[r2SCAN+rVV10 shifted to the HSE06 gap] SrCuAlTe3 (P21/m): zero-frequency electronic refractive index = 3.03, ε∞ = 9.16, n at 589 nm = 3.42, birefringence Δn at long wavelengths = 0.246, birefringence Δn at 589 nm = 0.532, optical absorption edge at 1 μm⁻¹ (direct transitions only) = 0.98 eV
[r2SCAN+U+rVV10 shifted to the HSE06 gap] Tl₂MnAcCl₈ (P1̄): zero-frequency electronic refractive index = 2.02, ε∞ = 4.06, n at 589 nm = 2.15, birefringence Δn at long wavelengths = 0.227, birefringence Δn at 589 nm = 0.434, optical absorption edge at 1 μm⁻¹ (direct transitions only) = 1.92 eV
[r2SCAN shifted to the HSE06 gap] K₂AuH₅ (I4mm): zero-frequency electronic refractive index = 1.82, ε∞ = 3.32, n at 589 nm = 1.94, birefringence Δn at long wavelengths = 0.128, birefringence Δn at 589 nm = 0.242, optical absorption edge at 1 μm⁻¹ (direct transitions only) = 2.60 eV
[r2SCAN+U shifted to the HSE06 gap] MgMn₂(PO₄)₂ (Amm2): zero-frequency electronic refractive index = 1.70, ε∞ = 2.88, n at 589 nm = 1.71, birefringence Δn at long wavelengths = 0.008, birefringence Δn at 589 nm = 0.007, Abbe coefficient = 60
[r2SCAN+rVV10 shifted to the HSE06 gap] Cs3RbNp2Te6 (C2/m): zero-frequency electronic refractive index = 2.51, ε∞ = 6.29, n at 589 nm = 2.62, birefringence Δn at long wavelengths = 0.321, birefringence Δn at 589 nm = 0.372, optical absorption edge at 1 μm⁻¹ (direct transitions only) = 1.21 eV
[r2SCAN+rVV10 shifted to the HSE06 gap] NaCd2Cl5 (Cmcm): zero-frequency electronic refractive index = 1.74, ε∞ = 3.02, n at 589 nm = 1.77, birefringence Δn at long wavelengths = 0.020, birefringence Δn at 589 nm = 0.022, Abbe coefficient = 34
[r2SCAN shifted to the HSE06 gap] K₂EuP₄O₁₂ (I4̄): zero-frequency electronic refractive index = 1.55, ε∞ = 2.41, n at 589 nm = 1.56, birefringence Δn at long wavelengths = 0.010, birefringence Δn at 589 nm = 0.010, Abbe coefficient = 56
[r2SCAN shifted to the HSE06 gap] NaP₄N₇ (Pmn2₁): zero-frequency electronic refractive index = 1.93, ε∞ = 3.71, n at 589 nm = 1.96, birefringence Δn at long wavelengths = 0.042, birefringence Δn at 589 nm = 0.045, Abbe coefficient = 46
[r2SCAN+rVV10 shifted to the HSE06 gap] C₁₇H₁₂FNO (P1̄): zero-frequency electronic refractive index = 1.88, ε∞ = 3.52, n at 589 nm = 1.96, birefringence Δn at long wavelengths = 0.363, birefringence Δn at 589 nm = 0.443, Abbe coefficient = 13
[r2SCAN+U shifted to the HSE06 gap] NiU₃O₁₀ (P1̄): zero-frequency electronic refractive index = 2.15, ε∞ = 4.63, n at 589 nm = 2.23, birefringence Δn at long wavelengths = 0.136, birefringence Δn at 589 nm = 0.162, Abbe coefficient = 18
[r2SCAN shifted to the HSE06 gap] Ba₂BrF₃ (P3̄m1): zero-frequency electronic refractive index = 1.68, ε∞ = 2.81, n at 589 nm = 1.70, birefringence Δn at long wavelengths = 0.001, birefringence Δn at 589 nm = 0.001, Abbe coefficient = 52
[r2SCAN+rVV10 shifted to the HSE06 gap] CH₄N₈O₄ (Pc): zero-frequency electronic refractive index = 1.75, ε∞ = 3.06, n at 589 nm = 1.79, birefringence Δn at long wavelengths = 0.162, birefringence Δn at 589 nm = 0.166, Abbe coefficient = 23
[r2SCAN+rVV10 shifted to the HSE06 gap] C₃H₇N₃O₄S (P2₁/c): zero-frequency electronic refractive index = 1.62, ε∞ = 2.63, n at 589 nm = 1.64, birefringence Δn at long wavelengths = 0.094, birefringence Δn at 589 nm = 0.099, Abbe coefficient = 58
[r2SCAN+rVV10 shifted to the HSE06 gap] PSe (P2₁/c): zero-frequency electronic refractive index = 2.61, ε∞ = 6.79, n at 589 nm = 2.81, birefringence Δn at long wavelengths = 0.286, birefringence Δn at 589 nm = 0.376, Abbe coefficient = 9.1
[r2SCAN+rVV10 shifted to the HSE06 gap] NaCuCl3 (P-1): zero-frequency electronic refractive index = 1.80, ε∞ = 3.25, n at 589 nm = 1.88, birefringence Δn at long wavelengths = 0.292, birefringence Δn at 589 nm = 0.396, Abbe coefficient = 10
[r2SCAN shifted to the HSE06 gap] Tl₂GeF₄ (Fmm2): zero-frequency electronic refractive index = 1.79, ε∞ = 3.19, n at 589 nm = 1.84, birefringence Δn at long wavelengths = 0.057, birefringence Δn at 589 nm = 0.072, Abbe coefficient = 19
[r2SCAN shifted to the HSE06 gap] yttrium selenide fluoride (YSeF) (Cmcm): zero-frequency electronic refractive index = 2.17, ε∞ = 4.71, n at 589 nm = 2.27, birefringence Δn at long wavelengths = 0.427, birefringence Δn at 589 nm = 0.529, Abbe coefficient = 15
[r2SCAN shifted to the HSE06 gap] Rb₄NaNp₃O₁₂ (Im3̄m): zero-frequency electronic refractive index = 1.96, ε∞ = 3.86, n at 589 nm = 2.02, Abbe coefficient = 24, optical absorption edge at 1 μm⁻¹ (direct transitions only) = 4.11 eV, calculated absorption threshold measured from the band-gap energy = 1.20 eV
[r2SCAN+rVV10 shifted to the HSE06 gap] C₁₂H₁₂CaN₂O₈ (P2₁/c): zero-frequency electronic refractive index = 1.78, ε∞ = 3.17, n at 589 nm = 1.84, birefringence Δn at long wavelengths = 0.469, birefringence Δn at 589 nm = 0.553, Abbe coefficient = 16
[r2SCAN+U+rVV10 shifted to the HSE06 gap] Ni2(SeO3)(SeO4) (Cm): zero-frequency electronic refractive index = 1.76, ε∞ = 3.08, n at 589 nm = 1.79, birefringence Δn at long wavelengths = 0.094, birefringence Δn at 589 nm = 0.102, Abbe coefficient = 34
[r2SCAN+rVV10 shifted to the HSE06 gap] BaAgScTe₂Se (Cmcm): zero-frequency electronic refractive index = 2.88, ε∞ = 8.31, n at 589 nm = 3.32, birefringence Δn at long wavelengths = 0.121, birefringence Δn at 589 nm = 0.079, optical absorption edge at 1 μm⁻¹ (direct transitions only) = 1.65 eV
[r2SCAN+U shifted to the HSE06 gap] La₂NiCoO₆ (P2₁/c): zero-frequency electronic refractive index = 2.89, ε∞ = 8.37, n at 589 nm = 3.76, birefringence Δn at long wavelengths = 0.050, birefringence Δn at 589 nm = 0.160, optical absorption edge at 1 μm⁻¹ (direct transitions only) = 1.95 eV
[r2SCAN shifted to the HSE06 gap] BaCe₂MnN₄ (Cmcm): zero-frequency electronic refractive index = 3.25, ε∞ = 10.6, n at 589 nm = 3.60, birefringence Δn at long wavelengths = 0.340, birefringence Δn at 589 nm = 0.291, optical absorption edge at 1 μm⁻¹ (direct transitions only) = 1.15 eV
[r2SCAN+rVV10 shifted to the HSE06 gap] Cs₃Mg₂GeBr₉ (P3̄m1): zero-frequency electronic refractive index = 1.94, ε∞ = 3.78, n at 589 nm = 2.01, birefringence Δn at long wavelengths = 0.002, birefringence Δn at 589 nm = 0.005, Abbe coefficient = 18